Calculated properties

Within r²SCAN, ThCu3 (space group Pmmn) is found to have a volume of 17.4 Å³/atom.
Within r²SCAN, rubidium pyroselenite (Rb₂Se₂O₅) (space group P1) is found to have an energy of formation of -1.34 eV/atom.
Within r²SCAN, Al₂GeTe (space group I4̄2d) is found to have a density of 3.94 g/cm³, an energy above competing phases of -5 meV/atom and a cohesive energy of 3.60 eV/atom.
Within r2SCAN+rVV10, a neutral missing Bi atom in bismuth diselenide (BiSe₂) (space group C2/m) (Bi-rich) is found to have a defect formation energy of 2.36 eV.